{"compound": "amorphous-phase In2O3", "system": "In atom (bonded to 5 O at 2.02 to 2.19 Å), pristine structure from quench run 4", "method": "HSE06 on r2SCAN geometries", "remark": "such values missed their lab check, which had only other elements; a learned potential made the glass; the sign means little, as η is near 1", "quadrupole coupling C_Q of ¹¹⁵In [MHz]": -201}
{"compound": "amorphous In-Ga-Zn-O (In:Ga:Zn = 4:1:1)", "system": "In atom (bonded to 5 O at 2.07 to 2.23 Å), pristine structure from quench run 4", "method": "HSE06 on r2SCAN geometries", "remark": "such values missed their lab check, which had only other elements; a learned potential made the glass", "quadrupole coupling C_Q of ¹¹⁵In [MHz]": 363}